DFT results

r²SCAN gives oxygen vacancy near the interface of (1-100)-oriented GaN with SiO₂ (2-coordinated site (all Si) in amorphous SiO₂, 5.4 Å away from interface 1) (remark: one site in one model; the same calculation in HSE06 missed its lab check) a thermodynamic charge-state transition energy (+2/0) from the valence band top of GaN of 0.30 eV.